Calculated properties

- Co(CO)4* on Al/Co-terminated CoAl(110) precovered with 4.4 CH3/nm², 0.91 nm² cell: optB88-vdW//rev-vdW-DF2 (remark: the same calculation in rev-vdW-DF2 missed its lab check on clean surfaces; the layer rearranges into a higher form than its reference, and a lower one may exist; a pose with a barely broken bond is lower; an adsorbed state may be short-lived; it may split as it lands) binding energy to the surface (negative if bound) -3.33 eV, E_ads − E_ads(clean surface), positive if weaker 0.45 eV
- MoO2Cl2 adsorbed on AlN(0001), with three F for every four top Al atoms, coverage 1.00 per nm², intact: rev-vdW-DF2//r²SCAN+rVV10 (remark: not checked against measurements; the slab has an unscreened polarization field; a bond of the surface opens) ΔE_ads (negative means binding) -2.59 eV
- (CH3)3CNH2 adsorbed on Rh(111) precovered with 1.9 (Cp) per nm², 1.57 nm² cell: rev-vdW-DF2 (remark: this method missed its lab check on clean surfaces) binding energy to the surface (negative if bound) -1.25 eV
- SiH3(NMe2) adsorbed on hydroxylated tetragonal SrTiO3(001), SrO-ended, with 3.3 OH that bridge two Sr and 3.3 lattice OH per nm², coverage 0.83 per nm², intact: ωB97M-V//r²SCAN+rVV10 (remark: not checked against measurements; the real surface's reconstruction is left out; the surface is metastable, as it has a lower form; a bond of the surface opens) ΔE_ads (negative means binding) -1.64 eV
- trimethylgallium adsorbed on an adsorbate-free Au(111) surface, coverage 0.86 per nm², intact: vdW-DF2 (remark: the same calculation in r2SCAN+rVV10 missed its lab check; the real surface's reconstruction is left out; at best metastable, as a reacted form is lower in r2SCAN+rVV10) ΔE_ads (negative means binding) -0.50 eV
- Cu(P(CH3)3)(acac) adsorbed on Al-terminated θ-CuAl2(001) precovered with 5.5 CH3 per nm², 1.83 nm² cell, acac: acetylacetonate: RPBE//rev-vdW-DF2 (remark: the same calculation in rev-vdW-DF2 missed its lab check on clean surfaces; the surface itself rearranges; the layer rearranges into a higher form than its reference, and a lower one may exist; it may split as it lands) binding energy to the surface (negative if bound) 0.39 eV
- CH3CH2I adsorbed on Ru(0001) precovered with 9.8 CO per nm², 1.02 nm² cell: optB88-vdW//rev-vdW-DF2 (remark: the same calculation in rev-vdW-DF2 missed its lab check on clean surfaces) binding energy to the surface (negative if bound) -1.37 eV, E_ads − E_ads(clean surface), positive if weaker 0.03 eV
- Zr(NMe2)4 adsorbed on hydroxylated monoclinic HfO2(001), with 7.6 bridging OH per nm², coverage 0.95 per nm², intact: r²SCAN+rVV10 (remark: not checked against measurements; at best metastable, as a reacted form is lower in r2SCAN+rVV10) ΔE_ads (negative means binding) -2.46 eV
- SiH3CH3 adsorbed on the Si-terminated CoSi2(111) surface precovered with 16.1 Si atoms/nm², 1.12 nm² cell: optB88-vdW//rev-vdW-DF2 (remark: the same calculation in rev-vdW-DF2 missed its lab check on clean surfaces) binding energy to the surface (negative if bound) -0.32 eV, E_ads − E_ads(clean surface), positive if weaker 0.03 eV
- H2O adsorbed on Ir(111) precovered with 1.9 hfac per nm², 1.61 nm² cell, hfac: hexafluoroacetylacetonate: r²SCAN+rVV10//rev-vdW-DF2 (remark: the same calculation in rev-vdW-DF2 missed its lab check on clean surfaces; the layer rearranges into a higher form than its reference, and a lower one may exist) binding energy to the surface (negative if bound) -1.19 eV
- cyclo[C(CH3)(SiI3)CHCHCHCH](ads) on HfSi(210) (Si-terminated, axis convention b < c < a): RPBE//rev-vdW-DF2 (remark: the same calculation in rev-vdW-DF2 missed its lab check; an adsorbate has partly split; some starts fell apart, so it may be short-lived) binding energy to the surface (negative if bound) -0.08 eV, reaction energy of formation from gaseous CH4, SiH4, HI and H2 5.66 eV
- AlCl3 adsorbed on an aluminum-terminated Al3Ti(110) slab precovered with 17.9 titanium atoms per nm², 1.4 nm² cell: rev-vdW-DF2 (remark: this method missed its lab check on clean surfaces; the surface itself rearranges; the program warned about an electronic state; an adsorbed state may be short-lived; it may split as it lands) binding energy to the surface (negative if bound) -3.38 eV, E_ads − E_ads(clean surface), positive if weaker -1.32 eV
- ZnEt2 adsorbed on fluorinated bixbyite Y2O3(111), with 9.3 F per nm², coverage 0.52 per nm², intact: RPBE-D3//r²SCAN+rVV10 (remark: not checked against measurements; one of several forms of this termination) ΔE_ads (negative means binding) -0.55 eV
- Mo(CH2CHCHCH2)3 adsorbed on Mo(110) precovered with 9.1 NH per nm², 1.75 nm² cell: optB88-vdW//rev-vdW-DF2 (remark: the same calculation in rev-vdW-DF2 missed its lab check on clean surfaces; an adsorbed state may be short-lived; the layer has a lower arrangement that the search missed) binding energy to the surface (negative if bound) -1.40 eV
- CO on the fully C–H terminated 4H-SiC(000-1) surface, coverage 1.02 per nm², intact: r²SCAN+rVV10 (remark: not checked against measurements) ΔE_ads (negative means binding) -0.10 eV
- SiH4 adsorbed on Ru/Si-terminated CsCl-type RuSi(110) precovered with 7.2 Cl per nm², 0.97 nm² cell: RPBE//rev-vdW-DF2 (remark: the same calculation in rev-vdW-DF2 missed its lab check on clean surfaces; the surface itself rearranges; the layer rearranges into a higher form than its reference, and a lower one may exist) binding energy to the surface (negative if bound) 0.03 eV
- atomic N adsorbed on fluorinated monoclinic ZrO2(001), with 7.5 bridging F per nm², coverage 0.93 per nm²: r²SCAN+rVV10 (remark: not checked against measurements; a bond of the surface opens) ΔE_ads (negative means binding) -1.65 eV, energy of adsorption from half an isolated N2 molecule 3.14 eV
- OH on α-quartz SiO2(0001) with a surface F density of 9.7 nm⁻², coverage 0.70 per nm², intact: ωB97M-V//r²SCAN+rVV10 (remark: not checked against measurements) ΔE_ads (negative means binding) -0.23 eV
- SiH2Cl2/PtSi(011) (b < a < c setting, Si-terminated) with 6.3 Cl/nm² preadsorbed, 1.58 nm² cell: r²SCAN+rVV10//rev-vdW-DF2 (remark: the same calculation in rev-vdW-DF2 missed its lab check on clean surfaces; the surface itself rearranges) binding energy to the surface (negative if bound) -0.31 eV, E_ads − E_ads(clean surface), positive if weaker 0.09 eV
- TaCl5 at the clean hexagonal La2O3(0001) surface, coverage 0.83 per nm², intact: rev-vdW-DF2//r²SCAN+rVV10 (remark: not checked against measurements) ΔE_ads (negative means binding) -2.89 eV
- N2H4 on unpassivated, bare Ti(0001), coverage 0.84 per nm², intact: rev-vdW-DF2 (remark: the same calculation in r2SCAN+rVV10 missed its lab check; the program warned about an electronic state; at best metastable, as a reacted form is lower in r2SCAN+rVV10) ΔE_ads (negative means binding) -1.70 eV
- InMe3 adsorbed on Ge(111), with one H on each top Ge atom, coverage 0.80 per nm², intact: r²SCAN+rVV10 (remark: not checked against measurements; at best metastable, as a reacted form is lower in r2SCAN+rVV10) ΔE_ads (negative means binding) -0.43 eV
- CO adsorbed on hydroxylated α-Al2O3(1-102), with 4.1 terminal OH and 4.1 bridging OH per nm², coverage 0.82 per nm², intact: RPBE-D3//r²SCAN+rVV10 (remark: not checked against measurements) ΔE_ads (negative means binding) -0.63 eV
- MgCp2 adsorbed on Si(111), with one Cl on each top Si atom, coverage 0.87 per nm², intact: rev-vdW-DF2//r²SCAN+rVV10 (remark: not checked against measurements) ΔE_ads (negative means binding) -0.37 eV